Simulation summary

LAK run on cubic Pb₃Sn (Fm3̄m), on the lattice of ZnPb3 finished: density of electronic states g(E) within roughly 0.2 eV on either side of the Fermi level = 0.547 states/eV per atom
LDA run on hexagonal ReSe₄W (P6̄m2) (remark: doubtful: it includes the strain energy of another functional's geometry) finished: E_f = -0.3 eV per atom